Within GFN1-xTB (tight binding), TiVCN in P4/mmm (+1% uniaxial strain along [001]) is found to have a V/N of 9 Å3/atom.

Within vdW-DF-C09, nickel(II) telluride in P63/mmc (constrained to the CrTe lattice) (remark: without LO-TO splitting) is found to have a maximum zone-center phonon frequency (no LO-TO splitting) of 128 cm⁻¹.